{"compound": "lithium niobite (LiNbO₂)", "system": "(0001) surface plane, terminated by a half layer of Li, with O beneath, from the bulk band edges", "method": "DFT-HSE06", "remark": "The ionisation energy lies outside the usual range, so it may be wrong", "electron affinity (EA) [eV]": -0.98}
{"compound": "MgMnGe₂O₆", "space_group": "C2/c, #15", "system": "(001) surface plane, terminated by 2 O, with O beneath, from the bulk band edges", "method": "DFT-HSE06", "electron affinity (EA) [eV]": 3.86}